Computed values

1. a-SiO2 slab with 4.1 surface OH per nm², MoOF4 adsorbed on a full inhibitor layer of (dimethylamino)trimethylsilane (bound by SiMe3(NMe2) + H* → SiC3H9* + C2H7N; 2.8 per nm²), surface cell area 1.45 nm²: ωB97M-V//r²SCAN+rVV10 (remark: not checked against measurements; one patch of a glass that a learned potential made; the slab has a lower form) molecular adsorption energy (negative if bound) -0.49 eV
2. gas-phase dissociation VO(OiPr)3⁺ → V(OiPr)3⁺ + O: ωB97M-V//ωB97X-D3(BJ) (remark: not checked against measurements) fragmentation energy at 0 K 3.24 eV
3. gaseous Mo(NMe2)⁻, quintet, anion of: (dimethylamido)molybdenum: ωB97M-V//ωB97X-D3(BJ) spin-state splitting Eel(septet) − Eel(quintet) 0.35 eV
4. pristine β-Si3N4(0001), band of the C-H stretch of CH3 bonded to C (the highest in wavenumber of 3 such; one mode per cell) at the reacting site after the step Hf(NEtMe)4 → Hf(NEtMe)3* + NEtMe*, 1.5 nm² surface cell: rev-vdW-DF2 (remark: the product may have lower forms) mean internuclear distance r of the bonds taking part in the stretch 1.099 angstrom
5. Mo (110), bare, reaction [C5H4N]* + Mo(CO)6 → [C5H4N]Mo(CO)5* + CO at a full inhibitor layer of pyridine (bound by pyridine → C5H4N* + ½ H2; 4.6 per nm²), supercell area 1.54 nm², p_gas = 10 Pa: transition-state theory on rev-vdW-DF2//r²SCAN+rVV10 (remark: not checked against measurements; a higher saddle may lie on the way; from a constrained structure, not a true saddle; with estimated vibrations) Arrhenius activation energy of the reaction from the adsorbed state at 250 °C 3.27 eV, log10 of the forward rate constant from the adsorbed state (s⁻¹) at 250 °C -22.5, log10(k_rev/s⁻¹) at 250 °C -4.8, lg of the reactive collision probability at the surface at 250 °C -36.6
6. amorphous InGaZnO4 of low density (5.53 g/cm³), H atom (neighbours Ga at 1.67 Å (which has 4 O), Ga at 1.97 Å (4 O); nearest O at 2.48 and 2.58 Å) at interstitial H (charge -1; as H on metal; nearest metals Ga at 1.7 Å, Ga at 2.0 Å, Zn at 2.9 Å, Ga at 2.9 Å and Ga at 3.4 Å): HSE06 on r²SCAN geometries (remark: such values missed their lab check, which had only other elements; a learned potential made the glass; usually not the lowest form at this charge; includes a lasting rearrangement of the glass) ²H NMR quadrupolar coupling parameter C_Q 0.071 MHz, EFG asymmetry parameter η 0.02
7. surface reaction Ta(NH2)I(a) → Ta(NH)I(a) + H(a) on the N termination of ε-TaN(10-11): harmonic transition-state theory on RPBE//rev-vdW-DF2 log10 kf(200 °C) in s⁻¹ 4.4, log10 kf(300 °C) in s⁻¹ 5.9, log10 kf(400 °C) in s⁻¹ 7.0, log₁₀(k_−1/s⁻¹), reverse step, per site with θ = 1 for each reacting adsorbate, T = 300 °C -3.6
8. 4H-SiC (space group P6₃mc) in which N replaces 2.08% of the C atoms (1.0×10²¹ cm⁻³), uncharged dopants in a regular array, each on a quasi-cubic site next to 4 silicon atoms, r2SCAN lattice as before doping, 3m symmetry at the dopant, SOC ignored: HSE06 on r²SCAN geometries (remark: not checked against measurements; another form is close in energy, and other methods may prefer it) EF − EC 0.351 eV